Computed values

r²SCAN+rVV10 predicts that Zr3VSe8 [R-3m, rhombohedral] has a formation energy of -1.34 eV atom⁻¹.
hybrid DFT (HSE06) predicts that Nb8Mn [I4/mmm, tetragonal] has a formation energy of 0.17 eV atom⁻¹.
DFT (r2SCAN) predicts that Fe4Se5 [Cmcm, orthorhombic] (remark: not the ground state; doubtful: it relaxed to a cell whose proportions differ from the given one's by over 8%) has a formation energy of -0.15 eV atom⁻¹.
MACE-MPA-0 (machine-learned potential) gives Lu2ScNbO7 [Cmcm, orthorhombic] a formation energy of -3.37 eV atom⁻¹.
DFT (LDA) predicts that HgGeSe [P3m1, trigonal] has a formation energy of -0.10 eV atom⁻¹.
DFT (r2SCAN) gives Cs3MnO4 [I-42m, tetragonal] (remark: doubtful: two programs disagree under PBEsol) a formation energy of -1.83 eV atom⁻¹.
PET-OMat-S (machine-learned potential) gives KAuS2 [Cmcm, orthorhombic] a formation energy of -0.60 eV atom⁻¹.
DFT (LDA) predicts that Ca3SiO [Imma] has a formation energy of -1.83 eV atom⁻¹.
DFT (LDA) predicts that Zr4PtCu [I422, tetragonal] (remark: doubtful: it includes the strain energy of another functional's geometry) has a formation energy of -0.46 eV atom⁻¹.
DFT (r2SCAN) predicts that V4WIn3 [P4/mmm, tetragonal] (remark: doubtful: it includes the strain energy of another functional's geometry) has a formation energy of 0.12 eV atom⁻¹.
TM gives V4GaGeC2 [P-6m2, hexagonal] (remark: doubtful: it includes the strain energy of another functional's geometry) a formation energy of -0.61 eV atom⁻¹.
DFT (LDA) gives C24H12Cl6 [P-1, triclinic] (remark: doubtful: it includes the strain energy of another functional's geometry) a formation energy of 0.05 eV atom⁻¹.
vdW-DF2 predicts that LaScOS2 [P4/nmm, tetragonal] has a formation energy of -2.78 eV atom⁻¹.
In experiments on GeS2 (phase not stated), the formation enthalpy is -125.4 kJ/mol (298 K). HSE06+D3(BJ) predicts that GeS2 [Pa-3] (remark: doubtful: it includes the strain energy of another functional's geometry) has a formation energy of -0.07 eV atom⁻¹.
DFT (r2SCAN) predicts that TaSe5 [Cmcm] (remark: doubtful: it includes the strain energy of another functional's geometry) has a formation energy of -0.43 eV atom⁻¹.
SOGGA gives Mn2CoSi [F-43m] a formation energy of -0.47 eV atom⁻¹.